Compound	Symmetry	Method	Result
barium scandium aluminum selenide Ba2ScAlSe5	Cmc21	r2SCAN+rVV10	mean phonon frequency (Ba) 89 cm-1; mean phonon frequency (Sc) 195 cm-1; mean phonon frequency (Al) 300 cm-1; mean phonon frequency (Se) 133 cm-1
Tm(SeO3)Cl	Pnma	DFT-r2SCAN	mean phonon frequency (Tm) 132 cm-1; mean phonon frequency (Se) 260 cm-1; mean phonon frequency (Cl) 149 cm-1; mean phonon frequency (O) 439 cm-1
wurtzite ZnO	P63mc	DFT-r2SCAN	mean phonon frequency (Zn) 185 cm-1; mean phonon frequency (O) 451 cm-1
Li2CdSiS4	Pmn21	DFT-r2SCAN	mean phonon frequency (Li) 335 cm-1; mean phonon frequency (Cd) 95 cm-1; mean phonon frequency (Si) 394 cm-1; mean phonon frequency (S) 248 cm-1
beta-NiB4O7	-	r2SCAN+U	mean phonon frequency (Ni) 234 cm-1; mean phonon frequency (B) 841 cm-1; mean phonon frequency (O) 622 cm-1
Mn-Co-Al compound Mn2CoAl	F-43m	DFT-r2SCAN	mean phonon frequency (Mn) 219 cm-1; mean phonon frequency (Co) 209 cm-1; mean phonon frequency (Al) 304 cm-1
barium strontium aluminum arsenide Ba2SrAl2As4	C2/m	r2SCAN+rVV10	mean phonon frequency (Ba) 78 cm-1; mean phonon frequency (Sr) 125 cm-1; mean phonon frequency (Al) 266 cm-1; mean phonon frequency (As) 143 cm-1
magnesium manganese gallium oxide MgMn2GaO6	P1	r2SCAN+U	mean phonon frequency (Mg) 332 cm-1; mean phonon frequency (Mn) 307 cm-1; mean phonon frequency (Ga) 229 cm-1; mean phonon frequency (O) 455 cm-1
ordered CdSnSb1.5P0.5	C2	r2SCAN+rVV10	mean phonon frequency (Cd) 96 cm-1; mean phonon frequency (Sn) 126 cm-1; mean phonon frequency (Sb) 120 cm-1; mean phonon frequency (P) 270 cm-1
ordered HgSe0.25S0.75	Pmn21	r2SCAN+rVV10	mean phonon frequency 135 cm-1; Debye temperature of the mean phonon frequency 259 K; widest phonon gap 43 cm-1; zero point energy 25.1 meV/atom; isochoric specific heat at 298 K 0.194 J/(g K)
silver telluride AgTe3	Im-3m	r2SCAN+rVV10	mean phonon frequency (Ag) 62 cm-1; mean phonon frequency (Te) 93 cm-1
cadmium diarsenide	P41212	r2SCAN+rVV10	mean phonon frequency (Cd) 100 cm-1; mean phonon frequency (As) 174 cm-1